First-principles data

We ran r2SCAN on an O atom (bonded to 2 Ga and 1 Zn; 2.98 Å from the defect) (the lower in shift of 2 such) at an O vacancy holding one H (charge +1; as H on metal; the missing O was bonded to 2 Ga and 1 Zn; nearest metals Ga at 1.9 Å, Ga at 1.9 Å, Zn at 2.3 Å, Zn at 3.6 Å and Zn at 3.7 Å) in amorphous InGaZnO_x (In/Ga/Zn molar ratio 1/4/1) (remark: not checked against measurements; a learned potential made the glass; without the cell's charged background, about 0.2 eV higher per unit of positive charge; with the core hole its sign may differ) and found that its initial-state O 1s core-level shift (CLS) from the mean O binding energy in the defect-free film is 0.16 eV and its initial-state chemical shift of the O 1s XPS binding energy from the same atom's defect-free value is 0.08 eV.

We ran r2SCAN on an O atom (neighbours Ga at 1.86 Å (which has 4 O), Zn at 1.93 Å (4 O), Ga at 1.96 Å (5 O); 3.63 Å from the defect) at an O vacancy holding one H (charge -1; as H on metal; the missing O was bonded to 2 Ga and 1 Zn; nearest metals Ga at 1.2 Å, Ga at 1.7 Å, Zn at 2.7 Å, Ga at 3.5 Å and Zn at 3.6 Å) in amorphous ternary oxide containing gallium and zinc in a mole ratio of 1 to 1 (remark: not checked against measurements; a learned potential made the glass; metals trap two of the electrons; without the cell's charged background, about 0.2 eV higher per unit of positive charge; with the core hole its sign may differ) and found that its initial-state O 1s core-level shift (CLS) from the mean O binding energy in the defect-free film is 0.06 eV and its initial-state chemical shift of the O 1s XPS binding energy from the same atom's defect-free value is -0.48 eV.

We ran r2SCAN on an O atom (of a hydroxyl; neighbours Zn at 1.91 Å (which has 4 O), In at 2.30 Å (6 O); H at 0.976 Å; 0.98 Å from the defect) at interstitial H (charge +1; as a hydroxyl; nearest metals Zn at 2.4 Å, In at 2.6 Å, In at 2.8 Å, In at 2.9 Å and In at 3.0 Å) in amorphous ternary oxide containing indium and zinc in a mole ratio of 2 to 1 (remark: not checked against measurements; a learned potential made the glass; the structure isn't a minimum in HSE06; without the cell's charged background, about 0.2 eV higher per unit of positive charge; with the core hole its sign may differ) and found that its initial-state O 1s core-level shift (CLS) from the mean O binding energy in the defect-free film is 0.39 eV and its initial-state chemical shift of the O 1s XPS binding energy from the same atom's defect-free value is 0.69 eV.

When an O atom (of a hydroxyl; neighbours In at 2.26 Å (which has 6 O), In at 2.28 Å (7 O), In at 2.39 Å (6 O), In at 2.54 Å (6 O); H at 0.981 Å; 0.98 Å from the defect) at interstitial H (charge +1; as a hydroxyl; nearest metals In at 2.6 Å, In at 2.7 Å, In at 2.7 Å, Ga at 2.8 Å and In at 3.0 Å) in amorphous In-Ga-Zn oxide (In:Ga:Zn = 3:2:1) is calculated with r2SCAN (remark: not checked against measurements; a learned potential made the glass; without the cell's charged background, about 0.2 eV higher per unit of positive charge; with the core hole its sign may differ), the initial-state O 1s core-level shift (CLS) from the mean O binding energy in the defect-free film is 0.74 eV and the initial-state chemical shift of the O 1s XPS binding energy from the same atom's defect-free value is 1.29 eV.

We ran r2SCAN on an O atom (bonded to 2 Ga and 1 Zn; 3.68 Å from the defect) at interstitial H (charge +1; as a hydroxyl; nearest metals Ga at 2.5 Å, Zn at 2.6 Å, Ga at 3.2 Å, Zn at 3.3 Å and Ga at 3.3 Å) in amorphous Ga-Zn oxide (Ga:Zn = 2:1) (remark: not checked against measurements; a learned potential made the glass; includes a lasting rearrangement of the glass; without the cell's charged background, about 0.2 eV higher per unit of positive charge; with the core hole its sign may differ) and found that its initial-state O 1s core-level shift (CLS) from the mean O binding energy in the defect-free film is 0.60 eV and its initial-state chemical shift of the O 1s XPS binding energy from the same atom's defect-free value is 0.02 eV.

We ran r2SCAN on an O atom (bonded to 2 Ga and 1 Zn; 3.92 Å from the defect) at an O vacancy (charge 0; the missing O was bonded to 3 Ga; nearest metals Ga at 1.5 Å, Ga at 1.7 Å, Ga at 2.4 Å, Ga at 3.1 Å and Ga at 3.4 Å) in amorphous ternary oxide containing gallium and zinc in a mole ratio of 5 to 1 (remark: not checked against measurements; a learned potential made the glass; with the core hole its sign may differ) and found that its initial-state O 1s core-level shift (CLS) from the mean O binding energy in the defect-free film is -0.61 eV and its initial-state chemical shift of the O 1s XPS binding energy from the same atom's defect-free value is -0.28 eV.

We ran r2SCAN on an O atom (bonded to 2 In and 2 Zn; to 1 In and 2 Zn without the defect; 2.81 Å from the defect) at an O vacancy (charge +2; the missing O was bonded to 1 In and 3 Zn; nearest metals Zn at 2.3 Å, In at 2.4 Å, Zn at 2.8 Å, Zn at 2.9 Å and Zn at 3.0 Å) in amorphous ternary oxide containing indium and zinc in a mole ratio of 1 to 2 (remark: not checked against measurements; a learned potential made the glass; without the cell's charged background, about 0.2 eV higher per unit of positive charge; with the core hole its sign may differ) and found that its initial-state O 1s core-level shift (CLS) from the mean O binding energy in the defect-free film is 0.52 eV and its initial-state chemical shift of the O 1s XPS binding energy from the same atom's defect-free value is 0.74 eV.

We ran r2SCAN on an O atom (neighbours Ga at 1.95 Å (which has 5 O), In at 2.18 Å (6 O), In at 2.18 Å (6 O), In at 2.32 Å (5 O)) in amorphous InGaZnO_x (In/Ga/Zn molar ratio 2/3/1) (melt-quench model no. 4, without defects) (remark: not checked against measurements; a learned potential made the glass) and found that its initial-state O 1s core-level shift (CLS) from the mean O binding energy in the defect-free film is -0.39 eV.

When an O atom (bonded to 4 In; 2.60 Å from the defect) at interstitial H (charge -1; as H on metal; nearest metals Zn at 1.7 Å, In at 1.9 Å, Zn at 2.6 Å, In at 3.2 Å and In at 3.3 Å) in amorphous InGaZnO_x (In/Ga/Zn molar ratio 5/1/3) is calculated with r2SCAN (remark: not checked against measurements; a learned potential made the glass; usually not the lowest form at this charge; includes a lasting rearrangement of the glass; without the cell's charged background, about 0.2 eV higher per unit of positive charge; with the core hole its sign may differ), the initial-state O 1s core-level shift (CLS) from the mean O binding energy in the defect-free film is 0.05 eV and the initial-state chemical shift of the O 1s XPS binding energy from the same atom's defect-free value is -0.09 eV.

We ran r2SCAN on an O atom (bonded to 2 In and 2 Zn; to 2 In and 1 Zn without the defect; 3.90 Å from the defect) at interstitial H (charge +1; as a hydroxyl; nearest metals Zn at 2.4 Å, Zn at 2.6 Å, Zn at 2.8 Å, Ga at 2.9 Å and In at 3.0 Å) in amorphous InGaZnO_x (In/Ga/Zn molar ratio 1/1/2) (remark: not checked against measurements; a learned potential made the glass; includes a lasting rearrangement of the glass; without the cell's charged background, about 0.2 eV higher per unit of positive charge; with the core hole its sign may differ) and found that its initial-state O 1s core-level shift (CLS) from the mean O binding energy in the defect-free film is 0.26 eV and its initial-state chemical shift of the O 1s XPS binding energy from the same atom's defect-free value is 0.86 eV.

We ran r2SCAN on an O atom (neighbours Ga at 1.86 Å (which has 4 O), Ga at 1.88 Å (4 O), In at 2.10 Å (6 O); 2.23 Å from the defect) at an O vacancy (charge 0; the missing O was bonded to 3 In and 1 Ga; nearest metals In at 1.7 Å, Ga at 2.1 Å, In at 2.3 Å, In at 2.4 Å and Ga at 3.0 Å) in amorphous ternary oxide containing indium and gallium in a mole ratio of 1 to 2 (remark: not checked against measurements; a learned potential made the glass; with the core hole its sign may differ) and found that its initial-state O 1s core-level shift (CLS) from the mean O binding energy in the defect-free film is 0.57 eV and its initial-state chemical shift of the O 1s XPS binding energy from the same atom's defect-free value is 0.68 eV.

When an O atom (bonded to 1 In, 1 Ga and 2 Zn; 3.46 Å from the defect) at an O vacancy with one H 4.2 Å away (charge -1; as H on metal; the missing O was bonded to 2 In, 1 Ga and 1 Zn; the metals nearest to the vacant site are In at 1.6 Å, In at 2.0 Å, Zn at 2.2 Å, Ga at 3.3 Å and Ga at 3.4 Å) in amorphous form of InGaZnO4 is calculated with r2SCAN (remark: not checked against measurements; a learned potential made the glass; metals trap two of the electrons, and in HSE06 such forms are almost never as stable as charge +1; without the cell's charged background, about 0.2 eV higher per unit of positive charge; with the core hole its sign may differ), the initial-state O 1s core-level shift (CLS) from the mean O binding energy in the defect-free film is 0.00 eV and the initial-state chemical shift of the O 1s XPS binding energy from the same atom's defect-free value is -0.04 eV.

When an O atom (neighbours Zn at 1.88 Å (which has 3 O), In at 2.06 Å (4 O), In at 2.12 Å (5 O); 2.43 Å from the defect) at an O vacancy (charge +2; the missing O was bonded to 3 In and 1 Ga; nearest metals In at 2.4 Å, In at 2.5 Å, Ga at 2.6 Å, In at 2.8 Å and Zn at 3.4 Å) in amorphous In-Ga-Zn oxide (In:Ga:Zn = 5:1:6) is calculated with r2SCAN (remark: not checked against measurements; a learned potential made the glass; without the cell's charged background, about 0.2 eV higher per unit of positive charge; with the core hole its sign may differ), the initial-state O 1s core-level shift (CLS) from the mean O binding energy in the defect-free film is 0.28 eV and the initial-state chemical shift of the O 1s XPS binding energy from the same atom's defect-free value is 0.68 eV.